At the DFT (PBEsol) level, the (11-20) rhombohedral Pb<sub>3</sub>Sn<sub>2</sub>SSe<sub>4</sub> surface in No. 160 (6.4 Å film) shows a surface energy of 0.5 J/m².
According to r2SCAN+rVV10, the (111) surface of antifluorite Rb2Se in Fm-3m (13.8 Å film) (remark: doubtful: it includes the strain energy of another functional's geometry) has a surface energy of 0.2 J/m².
At the DFT (PBEsol) level, the (11-20) rhombohedral WSiC<sub>2</sub> surface in No. 160 (9.3 Å film) shows a work function of 4.7 eV.
According to rev-vdW-DF2, the (10-10) hexagonal AuZn surface in No. 194 (6.8 Å film) (remark: doubtful: it includes the strain energy of another functional's geometry) has a surface energy of 0.9 J/m².
At the DFT (PBE) level, the (1 0 0) tetragonal rutile VO<sub>2</sub> surface (9.2 Å film) shows a mean distance to the nearest neighbour of 1.843 Å, a distance between the film's outermost nuclei of 8.850 Å and a shortest distance between two atoms of 1.756 Å.
At the AM05 level, ilmenite CdSnO<sub>3</sub> in No. 148 shows a volume of 13 Å³ per atom.
At the SCAN level, a 2D form of orthorhombic SnGeSe<sub>2</sub> in No. 26 (1 layer) (remark: doubtful) shows an ionization potential of 4.9 eV.
At the SevenNet-0 (machine-learned potential) level, a neutral antimony monovacancy (V<sub>Sb</sub>) in tetragonal Th<sub>2</sub>SbN<sub>2</sub> in No. 139 (under -2% of biaxial strain in the (001) plane, 25-atom cell, from the pure elements) shows a formation energy of -0.1 eV.
According to SevenNet-0 (machine-learned potential), tetragonal Ag<sub>2</sub>NiSn in No. 129 (remark: doubtful: it relaxed to a cell whose proportions differ from the given one's by over 8%) has a volume of 17 Å³ per atom.
According to PET-OMat-S (machine-learned potential), the (001) surface of Co2Ni3 in Immm (6.1 Å film) has a surface energy of 2.6 J/m².
At the WC level, the (11-20) rhombohedral CoAg surface in No. 166 (6.8 Å film) shows a net magnetic moment of 0.9 μB per atom.
According to DFT (PBE), the (1 0 0) orthorhombic TiWO<sub>5</sub> surface in No. 31 (7.6 Å film) has an ionization potential of 6.7 eV.